Computed values

r²SCAN+D3(BJ) predicts that cadmium on a lattice site (Cd_S) (site 1 of 2) in sulphur (P3221) (11.1% Cd) (remark: doubtful) has a volumetric strain based on volume per atom of -3.476 %.

HSE06 predicts that Cu2AsSe2S (Cmc21) has an average DOS within approximately ±0.4 eV of the Fermi level of 0.401 states/eV per atom.